First-principles data

compound	case	functional	remark	core-level Cu 2p3/2 binding energy (from the Fermi level, calibrated to one measured line) [eV]	core-level Cu 2p3/2 binding-energy shift (relative to the substrate's own line) [eV]	initial-state part of the Cu 2p3/2 shift (relative to the substrate's own line) [eV]	final-state (screening) part of the Cu 2p3/2 shift (relative to the substrate's own line) [eV]
bare Cu(100)	surface Cu atom (bonded to 8 Cu, and to F of the adsorbate; 0.1 Å above the adsorbate-free surface's top heavy atom; one of 6 alike) beside reacted SF6 (split into F3S (with no bond to the surface) and 3 × F (on Cu)), coverage 0.99 per nm²	r2SCAN ΔSCF on r2SCAN+rVV10 geometries	its lab check passed, but had no case like this; other products may be lower	932.21	-0.59	-0.75	0.16